Calculations on a sodium sulfide (110) (Fm-3m)/ScNiBi(110) (F-43m) stack with r²SCAN+rVV10 yield an ideal work of separation of 1.30 J/m^2, a minimum interfacial distance of 2.53 Å and an interface dipole (ID) of -1.30 eV.

Calculations on ZrSe2 on PtTeSe with r²SCAN+rVV10 yield an interface binding energy of 14.6 meV/Å^2, an interfacial distance of 3.36 Å and an interfacial dipole shift of 0.0291 eV.